DFT results

BeCd$_{4}$SSe$_{4}$ (space group R3m, rhombohedral), (11$\bar{2}$0) face, 6.2 Å film
functional: r2SCAN meta-GGA
electron affinity: 3.89 eV

IrAsTe, slab model of the (010) surface, about 12 Å thick
functional: optB88-vdW
electron affinity: 4.60 eV

In$_{3}$Al$_{2}$PAs$_{4}$ (space group Imm2, orthorhombic), (100) face, 8.3 Å film
functional: DFT-LDA
electron affinity: 4.11 eV

LaCuS$_{2}$ (space group Pnma, orthorhombic), (100) face, 7.2 Å film
functional: r2SCAN meta-GGA
electron affinity: 2.94 eV

Sr2ScBiO6 (space group P21/c), (010) surface, 8.7 Å film
functional: r2SCAN+D3(BJ)-ATM
electron affinity: 4.74 eV

Ga$_{2}$Al$_{3}$As$_{2}$Sb$_{3}$ (space group R3m, rhombohedral), (11$\bar{2}$0) face, 4.2 Å film
functional: r2SCAN meta-GGA
electron affinity: 3.66 eV

C (space group Fd-3m), (111) surface, 4.1 Å film, hydrogen-capped
functional: r2SCAN meta-GGA
electron affinity: 0.66 eV

Hf4SSe6Te (space group Cm), sheet, 2 layers
functional: r2SCAN+D3(BJ)
electron affinity: 4.93 eV

Pb$_{2}$HgF$_{6}$ (space group Immm, orthorhombic), (001) face, 12.2 Å film
functional: HSE06 hybrid DFT
electron affinity: 2.80 eV

UBi$_{2}$O$_{6}$ (space group P$\bar{3}$m1, trigonal), (11$\bar{2}$0) face, 3.9 Å film
functional: r2SCAN meta-GGA
electron affinity: 4.04 eV

Pb$_{3}$CdSSe$_{3}$ (space group Imm2, orthorhombic), free-standing 2D crystal, 2 layers
functional: rVV10
remark: doubtful
electron affinity: 4.02 eV

PtS$_{2}$Cl$_{2}$ (space group C2/m, monoclinic), free-standing 2D crystal, 4 layers
functional: vdW-DF2
electron affinity: 6.34 eV

V$_{2}$Pt$_{3}$S$_{3}$Se$_{7}$ (space group Cm, monoclinic), free-standing 2D crystal, 2 layers
functional: rVV10
remark: doubtful
electron affinity: 5.16 eV

lanthanum lutetium oxide (space group P3m1, trigonal), (11$\bar{2}$0) face, 7.5 Å film
functional: DFT (PBEsol)
electron affinity: 1.37 eV

ZrSeTe, free-standing 2D crystal
functional: HSE12s
electron affinity: 4.95 eV

In$_{4}$GaP$_{4}$Sb (space group Imm2, orthorhombic), (100) face, 6.3 Å film
functional: HSE06 hybrid DFT
electron affinity: 4.46 eV

SrHN (space group I4mm, tetragonal), (110) face, 13.2 Å film
functional: HSE06 hybrid DFT
electron affinity: 1.00 eV

MgPb$_{4}$Se$_{5}$ (space group C2/m, monoclinic), (100) face, 6.1 Å film
functional: DFT-LDA
electron affinity: 3.83 eV

Rb2AgCl7 (space group C2/m), (100) surface, 10.0 Å film
functional: rev-vdW-DF2
electron affinity: 5.36 eV

germanium monophosphide, free-standing 2D crystal
functional: HSE06 hybrid DFT
electron affinity: 4.09 eV

LiCaGaN$_{2}$ (space group P2$_{1}$/c, monoclinic), (010) face, 13.8 Å film
functional: PBEsol+D3(BJ)
electron affinity: 2.11 eV

SrNiH$_{6}$ (space group R$\bar{3}$m, rhombohedral), (11$\bar{2}$0) face, 7.0 Å film
functional: DFT (PBEsol)
electron affinity: 3.57 eV

Bi2SSe2, neutral Se vacancy (6-fold site) in a sheet, 35-atom cell
functional: HSE06 hybrid DFT
remark: doubtful
electron affinity: 5.01 eV

BaThSb$_{2}$ (space group R$\bar{3}$m, rhombohedral), (11$\bar{2}$0) face, 9.2 Å film
functional: r2SCAN meta-GGA
electron affinity: 3.02 eV

tetragonal sodium tetrathioantimonate, (100) face, 10.6 Å film
functional: HSE06 hybrid DFT
electron affinity: 3.60 eV

gallium monoselenide, free-standing 2D crystal
functional: PBE0@PBE
electron affinity: 2.99 eV

PbAt$_{2}$ (space group R$\bar{3}$m, rhombohedral), free-standing 2D crystal, 1 layer
functional: r2SCAN+rVV10+SOC
electron affinity: 4.23 eV

IrPTe (space group Pbca, orthorhombic), (001) face, 6.1 Å film
functional: DFT-LDA
electron affinity: 4.36 eV

Sc$_{2}$GaAlN$_{4}$ (space group C2/m, monoclinic), (010) face, 6.1 Å film
functional: r2SCAN+SOC
electron affinity: 2.30 eV

ordered Mg$_{0.25}$Zn$_{0.75}$Te (space group P3m1, trigonal), (11$\bar{2}$0) face, 6.5 Å film
functional: HSE06 hybrid DFT
electron affinity: 3.08 eV

Hg2SeTe (space group Pmn21), (100) surface, 13.4 Å film
functional: TASK
electron affinity: 4.37 eV

SiSTe (space group P2$_{1}$/c, monoclinic), free-standing 2D crystal, 2 layers
functional: vdW-DF-cx
electron affinity: 3.31 eV